Q: What does vdW-DF-cx give for the (112̄0) rhombohedral AgCu surface (R3̄m) (4.1 Å slab)?
A: The surface energy is 1.6 J/m2.

Task: estimate the DFT (r2SCAN) result for the (001) orthorhombic Co₆IrNi₅ surface (Immm) (10.4 Å slab).
Answer: surface energy 2.5 J/m2

Task: estimate the r²SCAN+SOC result for the (001) tetragonal Rh₂Ru surface (I4/mmm) (11.3 Å slab).
Answer: surface energy 2.5 J/m2

Task: estimate the r²SCAN+SOC result for the (100) monoclinic C₆Hf₂Ta₃V surface (C2/m) (4.7 Å slab) (remark: doubtful: it includes the strain energy of another functional's geometry).
Answer: surface energy 3.7 J/m2

Q: What does hybrid DFT (HSE06) give for the (110) surface of Ba2SrMg (P4mm) (6.0 Å film) (remark: doubtful: it includes the strain energy of another functional's geometry)?
A: The surface energy is 0.3 J/m2.

Q: What does DFT (r2SCAN) give for the (110) half-Heusler RhSbTi surface (10.7 Å slab)?
A: The surface energy is 1.7 J/m2.

Task: estimate the DFT (PBEsol) result for the (100) surface of Sr2Sc2Bi2S (I4/mmm) (4.9 Å film).
Answer: surface energy 0.7 J/m2

Task: estimate the PET-OMat-S (machine-learned potential) result for the (100) tetragonal AgIn₂NaTe₄ surface (I4̄2m) (6.4 Å slab).
Answer: surface energy 0.4 J/m2

Q: What does PET-OMat-S (machine-learned potential) give for the (100) orthorhombic Ga₂SnSrZn surface (Imm2) (8.9 Å slab)?
A: The surface energy is 0.5 J/m2.

Q: What does DFT (r2SCAN) give for the (010) monoclinic Cd₂Cs₂SnTe₄ surface (C2/m) (9.3 Å slab)?
A: The surface energy is 0.3 J/m2.

Q: What does DFT (PBEsol) give for the (112̄0) trigonal As₂Cs₃Na₂Rb surface (P3m1) (8.1 Å slab)?
A: The surface energy is 0.3 J/m2.

Task: estimate the BEEF-vdW result for the (110) orthorhombic BNi surface (Pnma) (7.8 Å slab) (remark: doubtful: it includes the strain energy of another functional's geometry).
Answer: surface energy 2.1 J/m2

Q: What does DFT (r2SCAN) give for the (112̄0) trigonal CaCu₂Ge₂Sc surface (P3̄m1) (6.3 Å slab)?
A: The surface energy is 1.4 J/m2.

Q: What does hybrid DFT (HSE06) give for the (100) surface of HfSnGe2O8 (Imm2) (9.8 Å film)?
A: The surface energy is 1.0 J/m2.

Task: estimate the rigid-ion Morse (force field) result for the (110) orthorhombic O₄SnZn₂ surface (Cmmm) (9.6 Å slab).
Answer: surface energy 0.8 J/m2

Task: estimate the DFT (r2SCAN) result for the (100) orthorhombic RuTa surface (Cmmm) (12.2 Å slab).
Answer: surface energy 3.2 J/m2